Calculations on Au2O(BO3) [C2/m] with r²SCAN+rVV10 yield a net spin moment of 0.00 Bohr magnetons per atom. With HSEsol, we obtain for Cs3Sb2I6Cl3 [C2/c] a net spin moment of 0.00 Bohr magnetons per atom. With PBE, we obtain for orthorhombic lithium rhenium nitride (Li2ReN3) [Imm2] a net spin moment of 0.00 Bohr magnetons per atom. With r²SCAN, we obtain for cubic intermetallic RuPdGa2 [Fm-3m] a net spin moment of 0.00 Bohr magnetons per atom.